Sr₃Zn₂Sb₄ (space group C2/m, no. 12), element: Sb
functional: DFT (r2SCAN)
site-to-site spread in ¹²¹Sb Mössbauer isomer shift (max − min): 0.38 mm/s
¹²¹Sb quadrupole coupling constant: 16.65 mm/s